Simulation summary

We ran PET-OMat-S+D3(BJ) (machine-learned potential) on trigonal InGa$_{3}$S$_{4}$ (indium gallium sulfide) [P3m1] and found that its cell volume per atom is 22.5 Å^3/atom.
When monoclinic Al$_{2}$GeSiO$_{7}$ [Cm] (biaxially strained by -2.25% in the (001) plane) is calculated with DFT-PBEsol, the total energy per atom referenced to zero strain is 10.20 meV/atom and the average in-plane stress (tensile positive) is -6.858 GPa.